First-principles data

hybrid DFT (HSE06) gives VMoAs2 (No. 164) (remark: without LO-TO splitting) a top zone-centre optical mode of 325 cm-1.